Calculated properties

[DFT-HSE06] LiScHf₅Zr₁₄O₃₉ (P1): computed smallest direct band-gap energy Eg,dir = 2.23 eV
[DFT-HSE06] Zr2SnO5 (Iba2): computed smallest direct band-gap energy Eg,dir = 3.55 eV, volumetric mass density = 5.84 g/cc